Simulation summary

[PBEsol] B11 ZrAg in P4/nmm, (001) surface, 19.6 Å film: surface energy γ = 2.49 J/m^2
[MACE-MPA-0 (machine-learned potential)] HgMg3S2Se2(11-20) in P3m1, t_film = 4.1 Å: surface energy γ = 0.23 J/m^2
[SevenNet-0 (machine-learned potential)] Y2Al2GeSi(010) in Amm2, t_film = 6.0 Å: surface energy γ = 1.10 J/m^2
[LAK] KSbO2(001) in C2/c, t_film = 11.5 Å (remark: doubtful: it includes the strain energy of another functional's geometry): surface energy γ = 0.37 J/m^2
[r²SCAN] ZnCdO2 in P4/mmm, (110) surface, 11.5 Å film: surface energy γ = 0.58 J/m^2
[PBEsol] intermetallic ThHg2(11-20) in P63/mmc, t_film = 4.8 Å: surface energy γ = 1.05 J/m^2
[PBE] Ta2CAl(11-20) in R-3m, t_film = 6.2 Å (remark: doubtful: it includes the strain energy of another functional's geometry): surface energy γ = 2.62 J/m^2
[PBE] Li2BaSi (lithium barium silicide) in Pmmn, (100) face, t_film = 9.3 Å: surface energy γ = 0.60 J/m^2
[vdW-DF-C09] intermetallic NiCuZn2(110) in Pmmm, t_film = 4.2 Å (remark: doubtful: it includes the strain energy of another functional's geometry): surface energy γ = 2.05 J/m^2
[MACE-MPA-0 (machine-learned potential)] wurtzite MgS in P63mc, (10-10) surface, 10.5 Å film: surface energy γ = 0.53 J/m^2
[r²SCAN] GeS in R3m, (11-20) surface, 15.0 Å film (remark: doubtful: it includes the strain energy of another functional's geometry): surface energy γ = 0.11 J/m^2
[LAK] MgO (magnesium oxide) in Fm-3m, (110) face, t_film = 9.0 Å (remark: doubtful: it includes the strain energy of another functional's geometry): surface energy γ = 2.42 J/m^2 [experiment: MgO (Fm-3m): mean surface energy 0.957 J/m² (surface free energy, from surface enthalpy and entropy, powder heat capacity calorimetry)]
[PBEsol] intermetallic MnFe3(010) in Cmmm, t_film = 3.9 Å (remark: doubtful): surface energy γ = 2.78 J/m^2
[PBE] GaAl3N4 (gallium aluminum nitride) in R-3m, (11-20) face, t_film = 4.4 Å: surface energy γ = 2.94 J/m^2
[r2SCAN+rVV10] cinnabar-type HgSe in P3121, (10-10) surface, 6.2 Å film (remark: doubtful: it includes the strain energy of another functional's geometry): surface energy γ = 0.45 J/m^2
[PET-OMat-S (machine-learned potential)] intermetallic TaNi3(100) in Pmmn, t_film = 6.4 Å: surface energy γ = 2.33 J/m^2